Computed values

Crystal, Symmetry, Theory, Long-wavelength index of refraction, Electronic dielectric constant, Real refractive index (589 nm), Double refraction at long wavelengths, Birefringence at 589 nm, Direct optical absorption onset E_onset at 1 μm⁻¹ [eV]
Na2Ag3OsO6, No. 12, r2SCAN shifted to the HSE06 gap, 3.06, 9.39, 2.65, 1.125, 1.306, 1.32
MgTaMoO6, P42nm, r2SCAN+U shifted to the HSE06 gap, 2.36, 5.58, 2.58, 0.020, 0.024, 2.03